DFT results

When NMe3 adsorbed on amorphous SiO2 with 4.1 Si-CH3 per nm² (coverage 0.69 × 10¹⁴ cm⁻², molecular state) is calculated with HSE06-D3//r2SCAN+rVV10 (remark: not checked against measurements; one small patch, and a learned potential made the glass), the E_ads (negative for stable adsorption) is -0.56 eV.
When pyridine adsorbed on bare Rh(111) (coverage 1.01 per nm², intact) is calculated with vdW-DF2 (remark: the same calculation in r2SCAN+rVV10 missed its lab check), the E_ads (negative for stable adsorption) is -0.75 eV.